DFT results

PBEsol+U run on MgO6V2 in C2/m, neutral native Mg interstitial, 27-atom supercell finished: cell spin magnetic moment = 2.002 μ_B, maximum spin magnetic moment on a single atom = 1.002 μ_B
PBEsol+D3 run on BN in F-43m, Hg substituting for B, 1 in 27 (remark: doubtful: the moment doesn't fit the electron count, so bands are partly filled on this k-mesh) finished: cell spin magnetic moment = 0.526 μ_B, maximum spin magnetic moment on a single atom = 0.082 μ_B
DFT-LDA run on β-Y2Si2O7 in C2/m, Cd substituting for Si, 1 in 6 finished: cell spin magnetic moment = 2 μ_B, maximum spin magnetic moment on a single atom = 0.535 μ_B
optB86b-vdW+U run on ILiNi2O6 in R3, neutral Ni antisite on the I site, 40-atom supercell finished: cell spin magnetic moment = 3 μ_B, maximum spin magnetic moment on a single atom = 1.792 μ_B
PBEsol+SOC run on B2O5SrZn in C2, neutral B vacancy, 27-atom supercell finished: cell spin magnetic moment = 1 μ_B, maximum spin magnetic moment on a single atom = 0.440 μ_B, largest single-atom μ_orb (magnitude) = 0.001 μ_B
OFR2 run on InN6Sc2Y3 in P-3m1, neutral Y vacancy (site 1 of 2), 48-atom supercell (remark: doubtful: the moment doesn't fit the electron count, so bands are partly filled on this k-mesh) finished: cell spin magnetic moment = 1.956 μ_B, maximum spin magnetic moment on a single atom = 0.219 μ_B
HSE03 run on Cu3Nb2O8 in P-1, Ce on the Nb site, site fraction 1/4 (remark: not the ground state) finished: cell spin magnetic moment = 5 μ_B, maximum spin magnetic moment on a single atom = 0.753 μ_B
r2SCAN+rVV10 run on α-O2Pb, Co on the Pb site, site fraction 1/8 finished: cell spin magnetic moment = 4.969 μ_B, maximum spin magnetic moment on a single atom = 3.126 μ_B
DFT-LDA run on Cs4HF3 in Pm-3m, neutral Cs vacancy (next to 6 F), 32-atom cell (remark: doubtful) finished: cell spin magnetic moment = 0.000 μ_B, maximum spin magnetic moment on a single atom = 0.000 μ_B
TM run on ordered Cs0.5Rb0.5Te0.5Se0.5 in P3m1, Sb on the Te site, site fraction 1/9 finished: cell spin magnetic moment = 1 μ_B, maximum spin magnetic moment on a single atom = 0.264 μ_B
HLE16 run on ordered ZnSiP1.5As0.5 in C2, Sn on the As site, site fraction 1/4 finished: cell spin magnetic moment = 1 μ_B, maximum spin magnetic moment on a single atom = 0.356 μ_B
HSE06 hybrid DFT run on hexagonal BaO3Ti in P6_3/mmc, Ag on the Ti site (site 1 of 2), site fraction 1/6 finished: cell spin magnetic moment = 1 μ_B, maximum spin magnetic moment on a single atom = 0.336 μ_B
r2SCAN meta-GGA run on Al2Se4Sr in Cccm, Sn on the Al site, site fraction 1/16 finished: cell spin magnetic moment = 1 μ_B, maximum spin magnetic moment on a single atom = 0.183 μ_B
BEEF-vdW run on AsFO in P2_1/c, P on the O site, P doping level: 12.5% finished: cell spin magnetic moment = 1 μ_B, maximum spin magnetic moment on a single atom = 0.385 μ_B
DFT (PBEsol) run on FeIr3 in P4/mmm, Pd on the Fe site, site fraction 1/8 (remark: doubtful) finished: cell spin magnetic moment = 1.18 μ_B
BLYP run on MgZnMo2N4 in P-3m1, neutral Mo vacancy, 32-atom cell (remark: doubtful: the moment doesn't fit the electron count, so bands are partly filled on this k-mesh) finished: cell spin magnetic moment = 0.578 μ_B, maximum spin magnetic moment on a single atom = 0.123 μ_B
DFT-LDA run on H2INa in P2_1/m, Te on the I site, site fraction 1/8 finished: cell spin magnetic moment = 1 μ_B, maximum spin magnetic moment on a single atom = 0.330 μ_B
LDA+U run on SrVP2O8 in C2/m, Se substituting for O (site 2 of 3), 1 in 24 finished: cell spin magnetic moment = 3 μ_B, maximum spin magnetic moment on a single atom = 1.015 μ_B
HSE06 hybrid DFT run on CrN3TiW in P3m1, neutral O interstitial, 24-atom supercell (remark: doubtful) finished: cell spin magnetic moment = 6.022 μ_B, maximum spin magnetic moment on a single atom = 2.494 μ_B
PBEsol+SOC run on Co2Nb in Fd-3m, Cr on the Nb site, site fraction 1/8 (remark: doubtful) finished: cell spin magnetic moment = 6.028 μ_B
HSE06 hybrid DFT run on Cr2Hf2N7Ti3 in R3m, C on the N site (site 2 of 7), C doping level: 14.3% finished: cell spin magnetic moment = 4.853 μ_B, maximum spin magnetic moment on a single atom = 2.456 μ_B
r2SCAN+D3(BJ)-ATM run on ordered Cd0.5Zn0.5Se0.25Te0.75 in P3m1, Bi on the Te site (site 2 of 3), site fraction 1/12 (remark: doubtful: the moment doesn't fit the electron count, so bands are partly filled on this k-mesh) finished: cell spin magnetic moment = 0.778 μ_B, maximum spin magnetic moment on a single atom = 0.193 μ_B
DFT (PBEsol) run on fergusonite LaNbO4 in C2/c, Ga on the Nb site, site fraction 1/4 finished: cell spin magnetic moment = 2 μ_B, maximum spin magnetic moment on a single atom = 0.427 μ_B
r2SCAN+D3(BJ) run on AsCuSe2 in Pnma, Mn on the Cu site, Mn doping level: 25% (remark: doubtful: the moment doesn't fit the electron count, so bands are partly filled on this k-mesh) finished: cell spin magnetic moment = 4.571 μ_B, maximum spin magnetic moment on a single atom = 4.301 μ_B